compound	case	method	result
second intermediate in the aqueous cleavage of the Hf-O bond of Hf(OH)3-OHf(OH)3 (a cluster model of HfO2) by oxalic acid	3 further explicit waters, etchant at 1 mol/L, a path on which the metal first binds the new group; at this point: with the bond whole and a new group other than water on the metal	ωB97M-V/SMD//B3LYP-D4	Wiberg bond order between the central Hf and the leaving O 0.53
first transition state in the aqueous cleavage of the Hf-O bond of Hf(OH)3-OSi(OH)3 (a cluster model of a silicate of Hf) by HF	3 further explicit waters, etchant at 1 mol/L, a path on which the metal first binds the new group; at this point: Hf-F forms	ωB97M-V/SMD//B3LYP-D4	Wiberg bond order between the central Hf and the leaving O 0.69; Hf-F Wiberg bond order (forming bond) 0.11
fourth transition state in the aqueous cleavage of the Hf-O bond of Hf(OH)3-OTi(OH)3 (a cluster model of doped or mixed HfO2) by H2O2 (keeping its O-O bond)	3 further explicit waters, etchant at 1 mol/L, a path on which the metal first binds the new group; at this point: Hf-O breaks	ωB97M-V/SMD//B3LYP-D4	Wiberg bond order between the central Hf and the leaving O 0.10; IAO charge on the central Hf atom 1.73 e; IAO charge on the leaving O -0.78 e